Computed values

compound	space group	case	method	result
OsSi<sub>3</sub>Th	I4mm	-	DFT-PBEsol	density of states within about 0.2 eV of the Fermi level 0.379 states/eV per atom
Cr<sub>5</sub>Fe<sub>3</sub>	Cmmm	-	DFT (LDA)	density of states within about 0.2 eV of the Fermi level 0.774 states/eV per atom; spin polarisation near the Fermi level 16.68 %; largest spin moment on one atom 2.441 μB
TaWO4	Cm	sheet, 1 layer	v2-sregTM	density of states within about 0.2 eV of the Fermi level 0.341 states/eV per atom
Mo2Ni	I4/mcm	(101) surface, 9.2 Å film	DFT (LDA)	density of states within about 0.2 eV of the Fermi level 1.238 states/eV per atom
FePdRh	P4/nmm	-	DFT (LDA)	density of states within about 0.2 eV of the Fermi level 1.100 states/eV per atom; spin polarisation near the Fermi level 2.30 %; largest spin moment on one atom 2.741 μB
VCu2	-	(101) film, about 10 Å thick ({331} on the underlying cubic axes), with Ag for the outermost Cu	DFT-PBEsol	density of states within about 0.2 eV of the Fermi level 0.922 states/eV per atom; spin polarisation near the Fermi level 0.14 %; largest spin moment on one atom 0.394 μB
BaY3Ru	Pmma	(001) surface, 6.6 Å film	DFT (r2SCAN)	density of states within about 0.2 eV of the Fermi level 1.313 states/eV per atom
RhRuZr<sub>4</sub>	P4/mmm	-	DFT-PBEsol	density of states within about 0.2 eV of the Fermi level 0.790 states/eV per atom
B<sub>2</sub>Ta<sub>3</sub>	P4/mbm	-	DFT (r2SCAN)	density of states within about 0.2 eV of the Fermi level 0.257 states/eV per atom
MoRu<sub>6</sub>	-	(001) film, thickness ≈ 12 Å, indexed as {210} in the underlying cubic cell, Ni substituted for the outermost Ru	DFT-PBEsol	density of states within about 0.2 eV of the Fermi level 1.087 states/eV per atom
HfZr2TiN4	P-6m2	(11-20) surface, 4.6 Å film	hybrid DFT (HSE06)	density of states within about 0.2 eV of the Fermi level 0.469 states/eV per atom
La3AuGa3Ge2	P-62m	(10-10) surface, 6.3 Å film	r2SCAN+D3(BJ)-ATM+SOC	density of states within about 0.2 eV of the Fermi level 0.331 states/eV per atom
AuGe<sub>2</sub>In<sub>3</sub>Sr<sub>3</sub>	P-62m	(10-10) slab, d<sub>slab</sub> = 19.6 Å	BLYP	density of states within about 0.2 eV of the Fermi level 0.366 states/eV per atom
Au<sub>4</sub>MgTi	Cmmm	-	DFT-PBEsol	density of states within about 0.2 eV of the Fermi level 0.379 states/eV per atom; shear modulus (Hill average) 46.14 GPa; Young's modulus (Hill average) 125.5 GPa; Poisson's ratio (Hill average) 0.359; longitudinal speed of sound in a polycrystal 3.835 km/s; transverse speed of sound in a polycrystal 1.796 km/s
CoGePt	P3m1	(11-20) slab, d<sub>slab</sub> = 4.0 Å	DFT-PBEsol	density of states within about 0.2 eV of the Fermi level 0.886 states/eV per atom; spin polarisation near the Fermi level -42.99 %; largest spin moment on one atom 1.829 μB
Y3NiIn3Sn2	P-62m	(10-10) surface, 19.5 Å film	DFT (r2SCAN)	density of states within about 0.2 eV of the Fermi level 0.480 states/eV per atom
CuMoTi	P4/nmm	-	DFT (LDA)	density of states within about 0.2 eV of the Fermi level 0.529 states/eV per atom
Ag<sub>4</sub>Cu<sub>3</sub>	I4/mmm	-	DFT (r2SCAN)	density of states within about 0.2 eV of the Fermi level 0.270 states/eV per atom
NTi<sub>2</sub>Zn	Cmcm	-	MS-B86bl	density of states within about 0.2 eV of the Fermi level 0.534 states/eV per atom
Au<sub>4</sub>HfSc	C2/m	(010) slab, d<sub>slab</sub> = 7.0 Å	hybrid DFT (HSE06)	density of states within about 0.2 eV of the Fermi level 0.344 states/eV per atom
HfS<sub>2</sub>Se<sub>2</sub>V	C2/m	sheet, layer number N = 1	r2SCAN+SOC	density of states within about 0.2 eV of the Fermi level 0.315 states/eV per atom; largest spin moment on one atom 1.417 μB; largest orbital moment on one atom, in size 0.023 μB
TaRh2Al	I4/mmm	(100) surface, 6.1 Å film	DFT (r2SCAN)	density of states within about 0.2 eV of the Fermi level 0.833 states/eV per atom
CaGaGeRh<sub>2</sub>	P4/nmm	(100) slab, d<sub>slab</sub> = 4.1 Å	DFT (r2SCAN)	density of states within about 0.2 eV of the Fermi level 0.497 states/eV per atom
Ir<sub>3</sub>Mg<sub>2</sub>Sb	P-3m1	-	HISS	density of states within about 0.2 eV of the Fermi level 0.221 states/eV per atom